Computed values

TiSnS4 (space group Imma) (-1.5% biaxial strain in the (001) plane) was studied in DFT (PBE), where its calculated band gap equals 0.0 eV.

monoclinic indium aluminum gallium nitride (In$_2$AlGaN$_4$) (space group Cm, #8) was studied in HSE06@PBE, where its calculated band gap equals 1.9 eV.

GeSi5N8 (space group I-4) was studied in r²SCAN+D3(BJ)-ATM, where its calculated band gap equals 4.3 eV.

Within GW (G0W0 from PBE), orthorhombic zirconium tin oxide (ZrSnO$_4$) (space group Cmmm, #65) is found to have a calculated band gap of 3.4 eV.

Within DFT-LDA, a free-standing 2D crystal of Pt$_4$S$_4$Te$_3$Se is found to have a calculated band gap of 1.0 eV.

cubic intermetallic TaAl$_2$ (space group Fm$\bar{3}$m, #225) was studied in WC, where its calculated band gap equals 0.0 eV.

Sr2ZrSnO6 (space group P4/m) (+2% biaxial strain in the (001) plane) was studied in DFT (PBEsol), where its calculated band gap equals 3.2 eV.

Within WC, orthorhombic Ga$_4$VNbSc$_2$Sb$_4$ (space group C222, #21) is found to have a calculated band gap of 0.0 eV.